Computed values

Fe$_{13}$Mn$_{3}$ [P4/mmm], -0.75% (001) biaxial strain by DFT (PBEsol) => density of states N(E) averaged over approximately E$_{F}$ ± 0.4 eV 1.128 states/eV per atom, spin polarization P close to the Fermi level 42.19 %, largest atomic spin magnetic moment 2.227 Bohr magnetons, E(ε) − E(0) 1.255 meV per atom, half-trace of the in-plane stress tensor (compression negative) -2.238 GPa